Simulation summary

amorphous InGaZnO4 (a-InGaZnO4), Zn atom (bonded to 4 O; 3.83 Å from the defect) at an O vacancy (charge 0; the missing O was bonded to 1 In, 1 Ga and 2 Zn; nearest metals Zn at 1.5 Å, Ga at 2.0 Å, Zn at 2.3 Å, In at 2.9 Å and Ga at 3.3 Å) by LAK on r2SCAN geometries (remark: such values missed their lab check; a learned potential made the glass) -> C_Q (e²qQ/h) of ⁶⁷Zn 20.6 MHz